Calculated properties

gadolinium nickel phosphide (GdNi<sub>2</sub>P<sub>2</sub>) in I4/mmm, #139, +1.6% strain along [100], no Poisson relaxation by EV93 => magnetization M 1.4 μB per atom
copper manganese chloride (Cu<sub>2</sub>MnCl<sub>4</sub>) in I-4, #82 by PBEsol+SOC => magnetization M 0.7 μB per atom
C14H20CuF12N2O2 in P2/c by TASK => magnetization M 0.0 μB per atom
PrAuO3 in R-3c by GGA-PBEsol => magnetization M 0.4 μB per atom
intermetallic TiAgCo<sub>2</sub> in P4/mmm, #123 by r²SCAN (remark: doubtful) => magnetization M 0.2 μB per atom
bismuth ruthenium aluminum oxide (Bi<sub>3</sub>RuAl<sub>2</sub>O<sub>9</sub>) in P-3m1, #164 by GAM => magnetization M 0.1 μB per atom
NiSr<sub>2</sub>TeO<sub>6</sub> in Immm, #71, spin spiral, turn angle 120° by GGA-PBEsol => magnetization M 0.0 μB per atom
wolframite-type NbFeO<sub>4</sub>, +2% (001) biaxial strain, out-of-plane dimension fixed by GGA-PBEsol => magnetization M 0.8 μB per atom
intermetallic Pu<sub>2</sub>Co in P-62m, #189, under biaxial strain of +3.6% in the (0001) plane by GGA-PBEsol => magnetization M 3.5 μB per atom
magnesium vanadium oxide (MgVO<sub>3</sub>) in Cmcm, #63, under biaxial strain of -1% in the (010) plane by DSH => magnetization M 0.2 μB per atom
intermetallic FeIr<sub>4</sub>In<sub>3</sub> in P4/mmm, #123, under biaxial strain of -2.4% in the (001) plane by HSE => magnetization M 0.6 μB per atom
NaMn3O6 in C2/m by PBEsol+U+SOC => magnetization M 1.0 μB per atom
intermetallic MgY<sub>2</sub>Ni<sub>9</sub> in R3m, #160, under biaxial strain of -0.75% in the (10-10) plane by HSE => magnetization M 0.3 μB per atom
Co<sub>4</sub>Fe<sub>2</sub>Si<sub>3</sub>Ge in Pmm2, #25 by TM => magnetization M 0.5 μB per atom
intermetallic Pt<sub>2</sub>NiAgCo<sub>8</sub> in P2/m, #10, in the Pt<sub>2</sub>NiAgCu<sub>8</sub> lattice by r²SCAN => magnetization M 1.4 μB per atom
vanadium chromium oxide (VCrO<sub>2</sub>) in R-3m, #166, uud state by WC => magnetization M 0.2 μB per atom